Computed values

[r²SCAN] trigonal Cd2 Pb2 S1 Se3 (P3m1, trigonal): V/N = 32.6 A^3/atom